{"compound": "(101) Au₄Cu surface", "space_group": "I4/mmm", "system": "film thickness 5.7 Å", "method": "SOGGA", "remark": "doubtful: it includes the strain energy of another functional's geometry", "surface energy [J m-2]": 1.20, "measured": "Cu0.2Au0.8 (alloy): mean surface energy = 1.14 J/m² (1123 K)"}
{"compound": "(110) Nb₃W₂Mo surface", "space_group": "P4mm", "system": "film thickness 9.0 Å", "method": "r2SCAN meta-GGA", "surface energy [J m-2]": 2.79}
{"compound": "(311) L12 trinickel silicide surface", "system": "film thickness 5.2 Å", "method": "DFT (PBEsol)", "surface energy [J m-2]": 2.64}
{"compound": "Sc2Ge2Se5", "space_group": "Cm", "system": "(010) surface, 5.5 Å film", "method": "HSE06 hybrid DFT", "surface energy [J m-2]": 0.15}
{"compound": "InGa4As2Sb3", "space_group": "R3m", "system": "(11-20) surface, 8.5 Å film", "method": "DFT (PBEsol)", "surface energy [J m-2]": 0.53}
{"compound": "(10-10) Ca₃Ag₃AsSb₂ surface", "space_group": "P-62m", "system": "film thickness 6.3 Å", "method": "SCAN+rVV10", "surface energy [J m-2]": 1.04}
{"compound": "Pb3SnS2Se2", "space_group": "P4/mmm", "system": "(110) surface, 14.9 Å film", "method": "rSCAN", "remark": "doubtful: it includes the strain energy of another functional's geometry", "surface energy [J m-2]": 0.24}
{"compound": "(100) Mg₂ScSn₃ surface", "space_group": "Cmmm", "system": "film thickness 4.5 Å", "method": "HSE06 hybrid DFT", "remark": "doubtful: it includes the strain energy of another functional's geometry", "surface energy [J m-2]": 0.75}
{"compound": "(010) TiRu₃P₂ surface", "space_group": "Pmc2₁", "system": "film thickness 6.8 Å", "method": "PET-MAD-S 1.6 (machine-learned potential)", "surface energy [J m-2]": 2.44}
{"compound": "(100) BeZnGe₂As₄ surface", "space_group": "I-42m", "system": "film thickness 5.5 Å", "method": "PET-MAD-S 1.6 (machine-learned potential)", "surface energy [J m-2]": 0.99}
{"compound": "Zr4TiZn", "space_group": "P4/mmm", "system": "(110) surface, 4.4 Å film", "method": "r2SCAN meta-GGA", "surface energy [J m-2]": 1.51}
{"compound": "(110) WTiO₄ surface", "space_group": "I4₁md", "system": "film thickness 11.9 Å", "method": "HSE06 hybrid DFT", "remark": "doubtful: it includes the strain energy of another functional's geometry", "surface energy [J m-2]": 0.62}
{"compound": "(010) HfTiNiSi₃ surface", "space_group": "Amm2", "system": "film thickness 5.6 Å", "method": "MACE-MPA-0 (machine-learned potential)", "surface energy [J m-2]": 1.88}
{"compound": "(100) Cr₂AlB₂ MAB phase surface", "system": "film thickness 8.7 Å", "method": "DFT (PBEsol)", "surface energy [J m-2]": 3.64}
{"compound": "Pd8As2P", "space_group": "C2/m", "system": "(100) surface, 20.2 Å film", "method": "HSE06 hybrid DFT", "remark": "doubtful: it includes the strain energy of another functional's geometry", "surface energy [J m-2]": 1.16}
{"compound": "Ag2HgSI2", "space_group": "Cmc21", "system": "(100) surface, 20.3 Å film", "method": "sX-LDA", "remark": "doubtful: it includes the strain energy of another functional's geometry", "surface energy [J m-2]": 0.19}